First-principles data

Crystal  Symmetry  Case  Method  Remark  Result
beta-Ga₂O₃  -  vacancy-N pair (V_O–N_O), on the O site with 3 Ga neighbours at a mean 1.91 Å and the O site with 4 Ga neighbours at a mean 2.01 Å, net spin 1 μB at charge 0 and 0 μB at charge -1, in a metastable form at charge -1  DD-r2SCAN + one-dimensional multiphonon theory with HSE06 coupling  one charge is never the lowest (negative U); near or past the s-wave limit, so it only shows fast capture; such values missed their lab check badly, and real capture can be far faster  direct non-radiative multiphonon capture cross-section for electrons at room temperature, defect initially in charge state 0 2.6e-13 cm²
InGaZnO4  P2/m  Li on Zn's site next to N on O's site, with its cations ordered, on the O site with 2 Ga + 2 Zn neighbours at a mean 2.03 Å, net spin 1 μB at charge +3 and 2 μB at charge +2, in a metastable form at charge +3  DD-r2SCAN + one-dimensional multiphonon theory with HSE06 coupling  it has rearranged away from the named sites; one charge is never the lowest (negative U); from an extrapolated curve; other routes probably dominate; such values missed their lab check badly, and real capture can be far faster  direct non-radiative multiphonon capture cross-section for electrons at room temperature, defect initially in charge state +3 5.8e-23 cm²
HfZrO₄ (hafnium zirconium oxide)  Pc, monoclinic  vacancy-Mg pair (V_O–Mg_Hf), on the O site with 2 Hf + 1 Zr neighbours at a mean 2.11 Å, net spin 1 μB at charge -1 and 0 μB at charge -2, in a metastable form at charge -2  HISS + one-dimensional multiphonon theory with HSE06 coupling  such values missed their lab check badly, and real capture can be far faster  direct non-radiative multiphonon capture cross-section for electrons at room temperature, defect initially in charge state -1 3.1e-16 cm²
monoclinic ZrO₂  -  C replacing O, on the O site with 3 Zr neighbours at a mean 2.09 Å, net spin 1 μB at charge +5 and 0 μB at charge +4, in a metastable form at charge +5  r2SCAN + one-dimensional multiphonon theory with HSE06 coupling  it has rearranged away from the named sites; one charge is never the lowest (negative U); other routes probably dominate; such values missed their lab check badly, and real capture can be far faster  direct non-radiative multiphonon capture cross-section for electrons at room temperature, defect initially in charge state +5 1.4e-23 cm²
4H-SiC  -  Al replacing C, on the hexagonal site of C, net spin 1 μB at charge 0 and 0 μB at charge -1, in a metastable form at charge -1  HISS + one-dimensional multiphonon theory with HSE06 coupling  the same atoms are lower as another defect; from an extrapolated curve; other routes probably dominate; such values missed their lab check badly, and real capture can be far faster  direct multiphonon hole capture cross-section at room temperature, charge state -1 2.8e-23 cm²
AlN (aluminum nitride)  -  Cr replacing Al, net spin 1 μB at charge +2 and 2 μB at charge +1  DD-r2SCAN + one-dimensional multiphonon theory with HSE06 coupling  depends on where the coupling is taken; such values missed their lab check badly, and real capture can be far faster  direct multiphonon hole capture cross-section at room temperature, charge state +1 2e-22 cm²
orthorhombic HfO₂ (hafnium oxide)  Pca2₁, orthorhombic  N replacing O, on the O site with 3 Hf neighbours at a mean 2.10 Å, net spin 1 μB at charge +2 and 0 μB at charge +1, in a metastable form at charge +1  r2SCAN + one-dimensional multiphonon theory with HSE06 coupling  from an extrapolated curve; such values missed their lab check badly, and real capture can be far faster  direct multiphonon hole capture cross-section at room temperature, charge state +1 2.6e-17 cm²
GaN (gallium nitride)  -  vacancy-Zn pair (V_Ga–Zn_Ga), net spin 0 μB at charge 0 and 1 μB at charge -1, in a metastable form at charge -1  r2SCAN + one-dimensional multiphonon theory with HSE06 coupling  the same atoms are lower as another defect; a lower electronic state was found; other routes probably dominate; such values missed their lab check badly, and real capture can be far faster  direct multiphonon hole capture cross-section at room temperature, charge state -1 3.7e-17 cm²
bixbyite In2O3  Ia-3  Zn on In's site next to interstitial H, on the In site with 6 O neighbours at a mean 2.19 Å, net spin 1 μB at charge +1 and 0 μB at charge 0, in a metastable form at charge 0  HSE06 + one-dimensional multiphonon theory  other routes probably dominate; such values missed their lab check badly, and real capture can be far faster  direct non-radiative multiphonon capture cross-section for electrons at room temperature, defect initially in charge state +1 1.4e-17 cm²; direct non-radiative multiphonon capture cross-section for electrons at 150 K, defect initially in charge state +1 3.8e-18 cm²; direct non-radiative multiphonon capture cross-section for electrons at 450 K, defect initially in charge state +1 3.3e-17 cm²; nonradiative electron capture coefficient at room temperature, direct multiphonon emission, for a center initially in charge state +1 3.5e-10 cm³/s; apparent activation energy for thermally activated electron capture, from σn(T) near 300 K, capture at charge +1 0.06 eV
Si  -  F-C pair (Fᵢ–Cᵢ), net spin 1 μB at charge 0 and 0 μB at charge -1  r2SCAN + one-dimensional multiphonon theory with HSE06 coupling  from an extrapolated curve; other routes probably dominate; such values missed their lab check badly, and real capture can be far faster  direct multiphonon hole capture cross-section at room temperature, charge state -1 8.8e-19 cm²
alpha-Al₂O₃  -  C replacing Al, net spin 0 μB at charge +1 and 1 μB at charge 0  r2SCAN + one-dimensional multiphonon theory with HSE06 coupling  such values missed their lab check badly, and real capture can be far faster  direct multiphonon hole capture cross-section at room temperature, charge state 0 5.5e-18 cm²
β-Si₃N₄  -  vacancy-P pair (V_N–P_Si), on the N site with 3 Si neighbours at a mean 1.74 Å, net spin 0 μB at charge -2 and 1 μB at charge -3  r2SCAN + one-dimensional multiphonon theory with HSE06 coupling  it has rearranged away from the named sites; the repulsion is overstated; such values missed their lab check badly, and real capture can be far faster  direct non-radiative multiphonon capture cross-section for electrons at room temperature, defect initially in charge state -2 4.3e-20 cm²